Compound & Case & Method & Remark & E_vac(P+ face) − E_vac(P− face) [eV] \\
\hline
freestanding Hf0.5Zr0.5O2 membrane with (001) faces and 6 cation layers, derived from the polar oIII polymorph (Pca2_1) & polar axis c, Hf and Zr in alternate planes, at +3% biaxial strain, with 1 × (OH⁻ added on the positive face and H⁺ added on the negative face) per 28 Å² cell & r2SCAN+rVV10 & not checked against measurements; sensitive to the arrangement of H & 0.69 \\